Computed values

compound & space group & functional & result \\
\hline
TiCrMnIr & F$\bar{4}$3m, No. 216 & DFT-r2SCAN & average QTAIM charge of Ti 1.38 e; average QTAIM charge of Cr 0.33 e; average QTAIM charge of Mn 0.50 e; average QTAIM charge of Ir -2.21 e \\
Mg₃₀ZnNbO₃₂ & P4/mmm & DFT-r2SCAN & average QTAIM charge of Mg 1.74 e; average QTAIM charge of Zn 1.32 e; average QTAIM charge of Nb 1.38 e; average QTAIM charge of O -1.72 e \\
LaSmNBr3 & C2/m & r²SCAN+rVV10 & average QTAIM charge of La 1.95 e; average QTAIM charge of Sm 1.91 e; average QTAIM charge of N -1.74 e; average QTAIM charge of Br -0.71 e \\
Cs$_2$MgSn$_3$Se$_8$ & P2$_1$2$_1$2$_1$, No. 19 & r²SCAN+rVV10 & average QTAIM charge of Cs 0.83 e; average QTAIM charge of Mg 1.64 e; average QTAIM charge of Sn 1.26 e; average QTAIM charge of Se -0.88 e \\